When a B-on-N antisite next to a N vacancy in hexagonal BN (at the measured lattice, charge 0, spin 1/2, about Cs symmetry, nucleus: B with 3 B at 1.58 to 1.63 Å, part of the defect and with the most spin) is calculated with PBEsol on HSE06 geometries, the isotropic component of the boron-11 hyperfine interaction is 2.30 MHz, the b(¹¹B) (A∥ = a + 2b) is 18.9 MHz, the e²qQ/h for ¹¹B is 4.66 MHz and the spin-up minus spin-down electron count in the atom's Voronoi cell is 0.344 electrons. When the elementary step Mo(N(CH3)2)4* → Mo(CH3NCH2)(N(CH3)2)3* + H* on a CO-precovered (6.6 nm⁻²) Mo(321) slab (slab area 1.67 × 10⁻¹⁴ cm² per cell) is calculated with rev-vdW-DF2 (remark: this method missed its lab check on clean surfaces' barriers; the layer rearranges into a higher form than its reference, and a lower one may exist), the activation barrier relative to the adsorbed reactant is 0.50 eV. When Rh(Me-amd)(CO)2(ads) → Rh(CH3NC(CH3)NCH2)(CO)2(ads) + H(ads) on the Rh(111) surface precovered with 5.1 C2H5 per nm² (1.57 nm² cell, Me-amd: N,N'-dimethylacetamidinate) is calculated with optB88-vdW//rev-vdW-DF2 (remark: the same calculation in rev-vdW-DF2 missed its lab check on clean surfaces' barriers; a ligand is bound by another atom than usual), the activation barrier relative to the adsorbed reactant is 1.21 eV. We ran r2SCAN on r2SCAN+rVV10 geometries on a surface O atom (bonded to Si, and to W of the adsorbate; 0.3 Å below the adsorbate-free surface's top heavy atom) beside the adsorbed product of the step O-WCl4* + NH3 → O-WCl3(NH2)* + HCl (earlier: WCl5 binds at O-H and loses Cl as HCl) on (101)-oriented α-cristobalite SiO2 with a single-silanol surface concentration of 4.9 × 10¹⁴ cm⁻² (at a coverage of 0.61/nm²) (remark: the product may have lower forms) and found that its ground-state q_Bader(O) is -1.35 e and its net Bader charge of the core-ionized oxygen atom, core-hole charge included is -0.82 e. When substitutional Ti on the Si site next to an interstitial H atom in 4H-SiC (quasi-cubic (k) Si site, total magnetic moment 1 μB for q = 0 and 0 μB for q = -1, metastable configuration for q = 0) is calculated with r²SCAN (remark: one charge is never the lowest (negative U); from an extrapolated curve; such barriers missed their lab check, and real ones can be far lower), the ΔEb for hole capture, q = -1 (classical, from potential energy curves along the configuration coordinate) is 0.03 eV. We ran r²SCAN on a Ga atom (bonded to 5 O; to 4 O without the defect; 3.51 Å from the defect) at an O vacancy (charge 0; the missing O was bonded to 2 In and 1 Zn; nearest metals In at 1.8 Å, Zn at 2.0 Å, In at 2.1 Å, In at 3.5 Å and Ga at 3.5 Å) in amorphous indium gallium zinc oxide with an atomic ratio of In:Ga:Zn = 4:2:3 (remark: not checked against measurements; a learned potential made the glass; with the core hole its sign may differ) and found that its initial-state gallium 1s core-electron binding energy minus its mean value in the film without defects is -0.06 eV and its initial-state Ga 1s core-level binding energy shift relative to the same atom in the defect-free structure is -0.10 eV. When Y/P co-substituted Hf0.5Zr0.5O2 (monoclinic, P21/c) with cation fractions of 6.25% and 6.25%, respectively (σ = 0, single SQS configuration, Hf14Zr14Y2P2O64) is calculated with r2SCAN+rVV10 (remark: not checked against measurements), the B_VRH is 184 GPa and the Hill average of the shear modulus, μH is 82 GPa. We ran HISS on substitutional In next to substitutional Pt in Si (μ_tot(q = 0) = 1 μB, μ_tot(q = -1) = 0 μB) (remark: such values missed their lab check) and found that its vertical emission energy for radiative electron capture at charge state 0 is 0.39 eV, its Franck-Condon photoionization energy for electron release from charge -1 is 0.76 eV, its vertical optical emission energy, defect to valence band, charge -1 before capture is 0.66 eV and its vertical optical transition energy for hole ionization at q = 0 is 1.03 eV.